First-principles data

r²SCAN+U gives LuY7Mo8F48 [R-3] a density of 3.62 g/cm³ and an energy above competing phases of 52 meV/atom. r²SCAN+rVV10 predicts that Ru2TiGe [Fm-3m] has a density of 9.80 g/cm³, an energy above competing phases of -217 meV/atom and a cohesive energy of 6.36 eV/atom. r2SCAN predicts that Li$_5$GeAs$_3$ [C2/c] has a density of 3.35 g/cm³, an energy above competing phases of 39 meV/atom, a cohesive energy of 2.87 eV/atom and a states at Fermi level of 0.18 per eV per atom. When Li5GeAs3 (Fm-3m) is measured, the density is 3.27 g/cm³ (x-ray density). r2SCAN gives SrMg$_4$Ag [Pmma] a density of 3.11 g/cm³, an energy above competing phases of 17 meV/atom, a cohesive energy of 2.05 eV/atom and a states at Fermi level of 0.48 per eV per atom. r²SCAN+rVV10 gives Bi3InTe6 [R3m] a density of 7.35 g/cm³, an energy above competing phases of 11 meV/atom and a cohesive energy of 2.83 eV/atom. r2SCAN predicts that Li$_4$Pd$_3$Ga [R3m] has a density of 6.40 g/cm³, an energy above competing phases of 9 meV/atom, a cohesive energy of 3.17 eV/atom and a states at Fermi level of 0.31 per eV per atom. r2SCAN predicts that Cd2Ge2AsP3 [C2] has a density of 4.83 g/cm³, an energy above competing phases of 3 meV/atom and a cohesive energy of 3.03 eV/atom. r²SCAN+rVV10 predicts that In$_2$MoO$_6$ [P4$_2$/mnm] has a density of 6.37 g/cm³, an energy above competing phases of 47 meV/atom and a cohesive energy of 5.10 eV/atom. r2SCAN predicts that terbium diselenide [P2$_1$/c] has a density of 7.53 g/cm³ and an energy above competing phases of 13 meV/atom. r²SCAN+rVV10 predicts that hexagonal bismuth orthophosphate [P3$_1$21] has a density of 5.59 g/cm³, an energy above competing phases of 35 meV/atom and a cohesive energy of 5.03 eV/atom. When it is measured, the density is 5.534 g/cm³ (ximengite, X-ray). r2SCAN predicts that Mn$_3$Sn [Pm-3m] has a density of 6.94 g/cm³, an energy above competing phases of -18 meV/atom, a cohesive energy of 3.29 eV/atom and a states at Fermi level of 0.51 per eV per atom. r²SCAN+rVV10 gives cerium tetraboride [P4/mbm] a density of 5.83 g/cm³, an energy above competing phases of -94 meV/atom, a cohesive energy of 6.58 eV/atom and a states at Fermi level of 0.56 per eV per atom. As measured, it has a density of 5.74 g/cm³ (tetragonal, pycnometry).